Calculations on HfZrO4 (Cmmm) with DFT (r2SCAN) yield a VBM shift per unit temperature at 300 K excluding lattice expansion of 0.26 meV/K, a ZPR_v at fixed lattice constants of 256 meV and a valence band edge shift at 300 K (fixed lattice) of 297 meV.